Computed values

When hexagonal 2H-MoSe2 (P63/mmc) with Se sites 2.08% occupied by P (6.7×10²⁰ dopants/cm³) (layered bulk, neutral dopants in a periodic supercell, undoped r2SCAN+rVV10 lattice parameters, without SOC) is calculated with HSE06 on r2SCAN+rVV10 geometries (remark: this method missed its lab check), the calculated energy gap change of the dopant-free host with an equal number of holes in a homogeneous neutralizing background is -0.033 eV.
We ran r2SCAN on bromine-doped ZnSe (F-43m) with a dopant concentration of 6.9×10²⁰ atoms/cm³ (3.12% of the selenium replaced) (periodically repeated neutral dopants, lattice constants fixed at the undoped r2SCAN values, no SOC) (remark: the same calculation in HSE06 missed its lab check) and found that its calculated E_g(charged) − E_g(neutral) for the undoped host with as many extra electrons in jellium is -0.016 eV.
When tellurium-doped BP (F-43m) with a dopant concentration of 6.7×10²⁰ atoms/cm³ (1.56% of the phosphorus replaced) (periodically repeated neutral dopants, lattice constants fixed at the undoped r2SCAN values, no SOC) is calculated with HSE06 on r2SCAN geometries (remark: this method missed its lab check), the calculated E_g(charged) − E_g(neutral) for the undoped host with as many extra electrons in jellium is -0.021 eV, the electron effective mass from the plasma frequency (undoped host in jellium, same n) is 0.368 m0 and the unscreened plasma energy ħω_p of the undoped host at the same electron density in jellium is 1.58 eV.
When GaAlAs2 in the P-4m2 structure with 6.25% substitution of Al by Be (6.8×10²⁰ cm⁻³) (neutral dopants arranged periodically in an ordered alloy, fixed undoped r2SCAN cell, without spin-orbit interaction) is calculated with HSE06 on r2SCAN geometries (remark: this method missed its lab check), the calculated energy gap change of the dopant-free host with an equal number of holes in a homogeneous neutralizing background is -0.014 eV, the increase in the absorption threshold energy on adding the same number of holes to the undoped host in jellium is 0.247 eV, the optical mass of the pristine host at the same hole density with compensating jellium is 0.468 m0 and the unscreened free-carrier plasma energy of the dopant-free host under p-type jellium doping to the same carrier concentration is 1.42 eV.
When ZnO (P63mc) with V on 2.78% of the Zn sites (1.2×10²¹ cm⁻³) (periodic array of neutral dopants, at the undoped r2SCAN lattice, no spin-orbit coupling) is calculated with r2SCAN (remark: the same calculation in HSE06 missed its lab check), the calculated E_g(charged) − E_g(neutral) for the undoped host with as many extra electrons in jellium is -0.025 eV, the shift of the absorption edge to higher energy in the dopant-free host with the same number of extra electrons in jellium is 1.335 eV, the electron effective mass from the plasma frequency (undoped host in jellium, same n) is 0.469 m0 and the unscreened plasma energy ħω_p of the undoped host at the same electron density in jellium is 1.86 eV.
We ran r2SCAN on fluorine-doped GeO2 in the rutile (P42/mnm) structure (F on 1.04% of O sites, 7.5×10²⁰ F atoms per cm³) (periodically repeated neutral dopants, lattice constants fixed at the undoped r2SCAN values, no SOC) (remark: the same calculation in HSE06 missed its lab check) and found that its calculated E_g(charged) − E_g(neutral) for the undoped host with as many extra electrons in jellium is 0.001 eV, its shift of the absorption edge to higher energy in the dopant-free host with the same number of extra electrons in jellium is 1.050 eV, its electron effective mass from the plasma frequency (undoped host in jellium, same n) is 0.412 m0 and its unscreened plasma energy ħω_p of the undoped host at the same electron density in jellium is 1.58 eV.
We ran HSE06 on r2SCAN geometries on germanium-doped R3m InGaZnO4 with a dopant concentration of 1.4×10²¹ cm⁻³ (11.1% of the zinc sites) (crystal with separate Ga and Zn layers, neutral dopants in a periodic supercell, undoped r2SCAN lattice parameters, C_s site symmetry, without SOC) (remark: this method missed its lab check) and found that its calculated E_g(charged) − E_g(neutral) for the undoped host with as many extra electrons in jellium is -0.200 eV, its shift of the absorption edge to higher energy in the dopant-free host with the same number of extra electrons in jellium is 1.808 eV, its electron effective mass from the plasma frequency (undoped host in jellium, same n) is 0.593 m0 and its unscreened plasma energy ħω_p of the undoped host at the same electron density in jellium is 2.52 eV.
When tin-doped c-BN (F-43m) (Sn on 6.25% of B sites, 5.3×10²¹ Sn atoms per cm³) (periodically repeated neutral dopants, lattice constants fixed at the undoped r2SCAN values, no SOC) is calculated with TASK on r2SCAN geometries (remark: the same calculation in HSE06 missed its lab check), the calculated E_g(charged) − E_g(neutral) for the undoped host with as many extra electrons in jellium is -0.117 eV, the electron effective mass from the plasma frequency (undoped host in jellium, same n) is 0.450 m0 and the unscreened plasma energy ħω_p of the undoped host at the same electron density in jellium is 4.03 eV.
When heavily Sc-doped ZnO (P6₃mc) at a doping level of 5.9×10²⁰ cm⁻³ (1.39% of Zn replaced) (periodically repeated neutral dopants, lattice constants fixed at the undoped r2SCAN values, no SOC) is calculated with LAK on r2SCAN geometries (remark: the same calculation in HSE06 missed its lab check), the calculated E_g(charged) − E_g(neutral) for the undoped host with as many extra electrons in jellium is -0.004 eV, the shift of the absorption edge to higher energy in the dopant-free host with the same number of extra electrons in jellium is 0.920 eV, the electron effective mass from the plasma frequency (undoped host in jellium, same n) is 0.398 m0 and the unscreened plasma energy ħω_p of the undoped host at the same electron density in jellium is 1.43 eV.
When GaSb (F-43m) with S on 3.12% of the Sb sites (5.5×10²⁰ cm⁻³) (periodic array of neutral dopants, at the undoped r2SCAN+rVV10 lattice, no spin-orbit coupling) is calculated with LAK on r2SCAN geometries (remark: the same calculation in HSE06 missed its lab check), the calculated E_g(charged) − E_g(neutral) for the undoped host with as many extra electrons in jellium is -0.005 eV.
When Si3Ge in the P-4m2 structure with 0.521% substitution of Si by Bi (1.9×10²⁰ cm⁻³) (ordered alloy, charge-neutral dopants repeated periodically, Si_2Ge_2-coordinated site, cell at the pristine-host r2SCAN lattice, site symmetry mm2 (C2v), spin-orbit omitted) is calculated with r2SCAN (remark: the same calculation in HSE06 missed its lab check; another form is close in energy, and other methods may prefer it), the calculated E_g(charged) − E_g(neutral) for the undoped host with as many extra electrons in jellium is 0.001 eV.
We ran TASK on r2SCAN geometries on GaAlAs2:Cd (P-4m2, 12.5% of Al sites, [Cd] = 1.4×10²¹ cm⁻³) (neutral dopants arranged periodically in an ordered alloy, fixed undoped r2SCAN cell, without spin-orbit interaction) (remark: the same calculation in HSE06 missed its lab check) and found that its calculated energy gap change of the dopant-free host with an equal number of holes in a homogeneous neutralizing background is 0.029 eV, its optical mass of the pristine host at the same hole density with compensating jellium is 0.507 m0 and its unscreened free-carrier plasma energy of the dopant-free host under p-type jellium doping to the same carrier concentration is 1.93 eV.